DFT results

compound	symmetry	system	method	remark	result
SiAsS	P-1	+2.4% uniaxial strain along [100]	PET-MAD-S 1.6+D3(BJ) (machine-learned potential)	-	volume per atom 23.3 Å³ per atom
Rb2Zn2OSe2	C2/m	-	HSE06 hybrid DFT	-	ΔE$_f$ -1.21 eV per atom
Rb$_2$GaF$_5$	#123	keeping the K$_2$GaF$_5$ lattice	GGA-PBEsol	without LO-TO splitting	highest phonon wavenumber at q = 0 (without LO–TO splitting) 519 cm-1
AgCuCdSnSeS$_3$	#1	biaxially strained by +3% in the (010) plane	r2SCAN meta-GGA	-	volume per atom 24.1 Å³ per atom
TaNb$_2$HfC$_4$	#156	-	PBEsol+DMFT	-	largest long-lived d-shell local moment in the paramagnetic state 0.096 Bohr magnetons; largest instantaneous d-shell magnetic moment 1.671 Bohr magnetons; quasiparticle mass renormalization 1.038
MgGaAlSe$_2$Te$_2$	#5	-	LMBJ	-	average electron effective mass 0.38 m0
Hf2Zr3MoN6	P-62m	-	PBEsol+SOC	-	DOS within ~0.4 eV of E$_F$ 0.369 states/eV per atom
ZrRhPdCu	#47	-	GGA-PBEsol	-	ΔE$_f$ -0.65 eV per atom